Computed values

## a-InGaZnO (In:Ga:Zn = 2:3:1), Ga atom (bonded to 4 O; 3.77 Å from the defect) at interstitial H (charge -1; as H on metal; nearest metals Ga at 1.7 Å, In at 2.2 Å, Ga at 2.8 Å, Zn at 2.9 Å and In at 3.0 Å)
r²SCAN results
remark: not checked against measurements; a learned potential made the glass; usually not the lowest form at this charge; includes a lasting rearrangement of the glass; without the cell's charged background, about 0.2 eV higher per unit of positive charge; with the core hole its sign may differ
initial-state Ga 1s core-level binding energy shift relative to the Ga average in the defect-free film: -0.45 eV
initial-state contribution to the Ga 1s binding energy shift, referenced to the same atom with no defect present: 0.09 eV

## H-terminated Si(100)-(2×1) (one H per dimer atom), etch step (*Si)2SiBr2 → the surface without it + SiBr2(g) (SiBr2 leaving; once the site has reacted with 1 HBr), 1.18 nm² cell
HSE06-D3(BJ)//r2SCAN+rVV10 results
remark: r2SCAN+rVV10 missed its lab check on desorption
reaction energy to separated products: 3.76 eV

## amorphous gallium zinc oxide with an atomic Ga:Zn ratio of 1:1, O atom (bonded to 2 Ga and 1 Zn; 2.70 Å from the defect) at an O vacancy (charge 0; the missing O was bonded to 2 Ga and 1 Zn; nearest metals Zn at 1.4 Å, Ga at 1.7 Å, Ga at 3.0 Å, Ga at 3.1 Å and Ga at 3.4 Å)
r²SCAN results
remark: such values missed their lab check; a learned potential made the glass
¹⁷O NMR quadrupolar coupling parameter C_Q: 4.44 MHz
η (EFG): 0.85

## bare Mo(110), band of the antisymmetric N-C stretch of CH3 bonded to N (mixed with the rock of CH3 bonded to N; one mode per cell) at the reacting site before the step NMe2* → NMe* + CH3* (earlier: NMe2 is adsorbed alone), 1.1 nm² cell
rev-vdW-DF2 results
remark: not checked against measurements
IIR per cell (E ⊥ surface): 0.0 km/mol

## hydroxylated wurtzite ZnO(0001) with 5.6×10¹⁴ cm⁻² bridging OH groups, reaction OH* + N2H4 → NHNH2* + H2O (surface group's replacement), 1.08 nm² cell
ωB97M-V//r2SCAN+rVV10 results
remark: not checked against measurements; the polar slab has an unscreened field; the product isn't quite the equation's
energy change on going from the separated reactants to the separated products: -0.13 eV
energy change from separated reactants to products still adsorbed on the surface: -1.20 eV
desorption energy of the gaseous product: 1.07 eV

## isolated slab with 8 metal-atom layers built from bulk antipolar Pbca Hf0.5Zr0.5O2 in the (201) orientation, indexed on a 10.0 × 5.2 × 5.1 Å cell, Hf and Zr in alternate planes, with 3 H2O taken up on each face per 75 Å² cell
r2SCAN+rVV10 results
remark: not checked against measurements
longitudinal surface stress along the 5.24 Å edge of the surface cell (negative if compressive): -1.09 N/m
surface stress σs perpendicular to the 5.24 Å cell vector (negative if compressive): 1.36 N/m
unsigned shear surface stress along the cell's 5.24 Å side: 0.04 N/m

## Al2SbAs [P-4m2], Ca on Al's site, an ordered alloy
DD-RSH-CAM results
remark: a lower state may be missing; a further charge may be stable; this method missed its lab check
highest thermodynamically stable charge state: 1 e
lowest charge state that is stable: -1 e

## OsAl [Pm-3m], Mo migration by the vacancy mechanism, starting from Mo on Os's site and a vacancy of Os, whose lowest pair has Mo moved to Al's site
PBEsol on r2SCAN geometries results
remark: not checked against measurements; an upper bound; activation energies built on it missed their lab check
migration barrier in all three dimensions: 3.21 eV
E_saddle,max (solute hops) − E_min (solute–vacancy pair): 2.00 eV

## near-interfacial oxygen vacancy in the HfO2/GaN(0001) system, 1.5 Å into the amorphous HfO2 from interface 2, the N face, (000-1), of GaN against HfO2, total charge +1, reaction: H in the O vacancy → the vacancy + H on a nearby anion
r2SCAN + harmonic transition-state theory results
remark: one path at one site in one model; only H's modes are counted; no tunnelling; not checked against measurements
factor by which the forward reaction is faster with hydrogen than with deuterium at 125 °C: 1.8
factor by which the forward reaction is faster with hydrogen than with deuterium at 400 °C: 1.5
reverse H/D kinetic isotope effect at 125 °C: 3.8
reverse H/D kinetic isotope effect at 400 °C: 2.3

## a-Si3N4 surface model with NH2 and NH terminations (areal densities of 4.3 and 4.3 nm⁻², respectively), band of the rock of NH2 bonded to Si (4 modes per cell) at the reacting site after the step N-H* + SiMe3(NMe2) → N-SiMe3* + HNMe2, 1.2 nm² cell
r2SCAN+rVV10 results
remark: such values missed their lab check in r2SCAN+rVV10; one small patch, and a learned potential made the glass; the product may have lower forms
intensity-weighted band center in the harmonic approximation: 919 cm^-1
harmonic wavenumber after deuteration (H → D): 713 cm^-1

## hydrogenated a-SiC containing 42 atom % H (Si40C44H60 supercell), one He atom, at one cell's bottleneck, in a ring of 13 Si and 13 C atoms, centred 1.23 Å from the nearest atom of the undisturbed glass, closest contact He to H 1.78 Å
r2SCAN+rVV10 results
remark: not checked against measurements; the glass is a bond-switching model
percolation barrier for permeation through the glass, measured from the free gas: 0.61 eV
diffusion barrier (highest point on the lowest-barrier path through the glass, relative to the lowest-energy site): 0.62 eV
ΔZPE (permeation barrier): 0.05 eV

## bare In0.5Ga0.5As(110), C atom (in C2H6Ga; bonded to 3 H and Ga; one of 2 alike) of reacted GaMe3 (split into C2H6Ga (on As) and CH3 (on Ga)), coverage 0.69 per nm²
r2SCAN on r2SCAN+rVV10 geometries results
remark: the alloy is an ordered stand-in; other products may be lower
net Bader charge of the carbon atom in the ground state: -0.45 e
final-state partial charge on C from Bader analysis, including the charge of the core hole: -1.26 e
number of electrons gained by the adsorbate on core-hole formation from Bader analysis, which overestimates the charge transfer: 0.29
spread of the C 1s initial-state shifts across like atoms (highest minus lowest): 0.18 eV